Computed values

Within DFT-r2SCAN, a substitutional fluorine impurity at the oxygen site next to an oxygen-site vacancy in bixbyite Y2O3 (remark: F_O–v_O(-1) has rearranged away from the named sites) is found to have a (0/1-) CTL above the VBM of 4.46 eV and a (1-/2-) CTL above the VBM of 4.66 eV.
Within r2SCAN with HSE06 band edges, a substitutional antimony impurity at the tungsten site in WO3 (P-421m) (remark: The perfect crystal gains by a distortion that a defect or a carrier set off in another calculation, so it is probably unstable at 0 K, and these numbers are for the undistorted form) is found to have a zero-phonon line (ZPL) for electron capture at q = 0 of 1.78 eV, a d_FC (electron capture, initial charge state 0) of 1.08 eV, a mean phonon energy ħω for electron capture at q = 0 of 56 meV, a lower bound on the electron–phonon coupling strength (Huang–Rhys S) for electron capture at defect charge 0 of 19.5, a classical barrier for electron capture by multiphonon emission at a center of charge 0 of 0.11 eV and a peak emission energy E_em for electron capture at charge 0 (if radiative) of 0.70 eV.
A substitutional aluminum impurity at the tin site in K3Na2SnP3 (Cmce) was studied in r2SCAN+rVV10 with HSE06 band edges (remark: further charges may be stable), where its zero-phonon line (ZPL) for electron capture at q = 0 equals 1.00 eV, its d_FC (electron capture, initial charge state 0) equals 0.34 eV, its mean phonon energy ħω for electron capture at q = 0 equals 27 meV, its lower bound on the electron–phonon coupling strength (Huang–Rhys S) for electron capture at defect charge 0 equals 12.8, its classical barrier for electron capture by multiphonon emission at a center of charge 0 equals 0.32 eV and its peak emission energy E_em for electron capture at charge 0 (if radiative) equals 0.66 eV.
LaBi3O4Br4 (Amm2) was studied in r2SCAN+rVV10, where its out-of-plane distance between a layer's outermost nuclei equals 5.72 Å, its lattice strain on going from bulk to free-standing monolayer equals -0.8 %, its interlayer spacing in the crystal equals 8.02 Å and its minimum interlayer atom–atom distance equals 3.70 Å.
A neutral iridium-site vacancy in cubic Laves phase YIr2 (Ir-rich) was studied in DFT-r2SCAN, where its unrelaxed formation energy E_f equals 2.56 eV and its net magnetic moment change Δμ equals 0.0 μ_B.
V(CO3)2 (P-1) was studied in r2SCAN+U+rVV10, where its exfoliation energy per unit area equals 20.7 meV/Å², its E_exf per atom equals 43 meV per atom, its monolayer ionization energy equals 7.34 eV and its depth of the monolayer conduction band minimum below the vacuum level equals 6.15 eV.
Within r2SCAN with HSE06 band edges, antisite scandium on the sodium sublattice in double perovskite Cs2NaScF6 is found to have an unpaired electron number in the q = +2 state of 0.00, an unpaired electron number in the q = +1 state of 1, an unpaired electron number in the q = 0 state of 2 and an unpaired electron number in the q = -1 state of 3.
The (111) surface of Heusler Ni2TaAl (Al termination above Ni) was studied in DFT-r2SCAN, where its WF equals 4.18 eV.
Within DFT-r2SCAN, the (100) surface of GaCrSnO6 (P42nm) (ending in 3 O over GaCrSn) is found to have a surface energy σ of 0.77 J m-2.
Within r2SCAN with HSE06 band edges, a selenium-site vacancy in Dy3CuGeSe7 (P63) (site 6c at 0.09 0.57 0.75, in the growth that favours it most) (remark: further charges may be stable) is found to have a defect formation enthalpy with the Fermi energy at midgap of 1.31 eV.
Within r2SCAN+rVV10 with HSE06 band edges, a substitutional oxygen impurity at the antimony site in Ca5Ga2Sb6 (Pbam) (site 4h at 0.02 0.4 0.5, in the growth that favours it most) is found to have a ΔE_f(q = -1) with the Fermi energy at the VBM of 1.42 eV.
Within r2SCAN with HSE06 band edges, a substitutional aluminum impurity at the tin site in K2Sn(NH2)6 (R-3) is found to have a zero-phonon line (ZPL) for electron capture at q = 0 of 1.42 eV, a d_FC (electron capture, initial charge state 0) of 1.13 eV, a mean phonon energy ħω for electron capture at q = 0 of 62 meV, a lower bound on the electron–phonon coupling strength (Huang–Rhys S) for electron capture at defect charge 0 of 18.2 and a classical barrier for electron capture by multiphonon emission at a center of charge 0 of 0.02 eV.
An oxygen-site vacancy in ScOCl (Pmmn) (in the growth that favours it most) was studied in r2SCAN+rVV10 with HSE06 band edges, where its defect formation enthalpy with the Fermi energy at midgap equals -0.25 eV.
Within r2SCAN+rVV10 with HSE06 band edges, the tellurium self-interstitial in Sn2TeS3 (C2/m) (in the growth that favours it most) (remark: further charges may be stable) is found to have a ΔE_f(q = 0) with the Fermi energy at the VBM of 1.24 eV.
Cl on O's site in SrZn2O3 (Immm) (site 2c at 0.5 0.5 0) was studied in DFT-HSE06, where its (1+/0) CTL above the VBM equals 2.97 eV and its (1+/0) CTL below the CBM equals 0.01 eV.
The (100) surface of CuNbO3F (P-1) (F termination above CuNbO2, from the bulk band edges) was studied in DFT-HSE06, where its ionization potential equals 8.78 eV.
An antimony-site vacancy in InAl3Sb4 (P-43m) was studied in r2SCAN+rVV10 with HSE06 band edges (remark: further charges may be stable), where its unpaired electron number in the q = +1 state equals 0.00, its unpaired electron number in the q = -1 state equals 0.00, its unpaired electron number in the q = -2 state equals 1 and its unpaired electron number in the q = -3 state equals 0.00.
A substitutional germanium impurity at the lanthanum site next to a substitutional germanium impurity at the lanthanum site in hexagonal La2O3 (P-3m1) was studied in DFT-HSE06, where its metastable (1-/2-) CTL above the VBM equals 2.68 eV, its metastable (1-/2-) CTL below the CBM equals 2.62 eV, its metastable (2-/3-) CTL above the VBM equals 5.25 eV and its metastable (2-/3-) CTL below the CBM equals 0.06 eV.
The (012) surface of C8H4ClN2OTl (P21/c) (H termination above TlH2 and C) was studied in r2SCAN+rVV10, where its vertical relaxation of surface hydrogen (negative towards the centre of the slab) equals 0.01 Å.
Within DFT-r2SCAN, the (110) surface of chalcopyrite MgSiP2 (I-42d) (P termination above MgSi) is found to have a vertical relaxation of surface phosphorus (negative towards the centre of the slab) of 0.23 Å.
A substitutional nitrogen impurity at the oxygen site next to a substitutional nitrogen impurity at the oxygen site in zircon-type HfSiO4 was studied in PBE0, where its pair binding energy for (N_{O}-N_{O})^{••} formed from N_{O}^{•} + N_{O}^{•} (positive = bound) equals 3.27 eV, its pair binding energy for (N_{O}-N_{O})^{•} formed from N_{O}^{×} + N_{O}^{•} (positive = bound) equals 2.46 eV, its pair binding energy for (N_{O}-N_{O})^{×} formed from N_{O}^{×} + N_{O}^{×} (positive = bound) equals 1.31 eV and its pair binding energy for (N_{O}-N_{O})′′ formed from N_{O}′ + N_{O}′ (positive = bound) equals -0.37 eV.
The (10-10) surface of Ba4Cr2US9 (P321) (S termination above half a layer of S and Ba, from the bulk band edges) was studied in r2SCAN+rVV10, where its ionization potential equals 5.28 eV.
Antisite copper on the aluminum sublattice in CuAlS2 (P-4m2) (in the growth that favours it most) was studied in r2SCAN with HSE06 band edges, where its defect formation enthalpy with the Fermi energy at midgap equals -0.17 eV.
Within DFT-r2SCAN, the (101) surface of AgCuHgGeS4 (I-4) (half a layer of Hg termination above S) is found to have a mean E_surf of 0.37 J m-2 and a mean direction-averaged surface stress (tensile positive) of -0.2 N/m.